trigonal HSi9 (#164) by DFT (PBE) → net magnetization 0.00 μB per atom
Rb2NaPbF6 (Fm-3m) by r2SCAN meta-GGA → ΔHf -2.70 eV/atom
rhombohedral ClINi (#160) by r²SCAN+rVV10 → ΔHf -0.66 eV/atom
orthorhombic CuGaHgSe3 (#20) by r2SCAN meta-GGA → ΔHf -0.45 eV/atom
HfZrI4 (Pmn21) by r²SCAN+rVV10 → crystal density 6.76 g/cc, E_compound − E_competing phases 20 meV/atom, atomization energy per atom 4.03 eV/atom
Tm3YO6 (R-3) by DFT (PBE) → volume 14.6 Å³/atom
cubic Li3S4Ta (#215) by DD-r²SCANH with spin-orbit coupling → calculated energy band gap 5.80 eV
B19 AuCd, (100) face by r2SCAN meta-GGA → surface formation energy 0.79 J m⁻²
monoclinic Ca2NbO6Y (#14) by r2SCAN meta-GGA → ΔHf -3.39 eV/atom
tetragonal FeNbO6V (#102) by r²SCAN+U → max. atomic moment 3.97 Bohr magnetons, saturation magnetisation μ_0M_s 0.00 T, E(lowest non-FM order) − E(FM) -41 meV per magnetic atom
monoclinic CoH2O2 (#12) by r²SCAN+U+rVV10 → calculated direct band gap 3.20 eV
Na5CoO4F2 (P-1) by r2SCAN meta-GGA → ΔHf -1.88 eV/atom